DFT results

HISS predicts that one H sitting in an O vacancy of amorphous In-Zn oxide having In:Zn = 1:3 (averaged over sites) (remark: a learned potential made the glass; not checked against measurements; in r2SCAN it would probably ionise first at some sites) has a lowest E_b, metal-bound H → OH, single hop, charge +1 of 1.46 eV.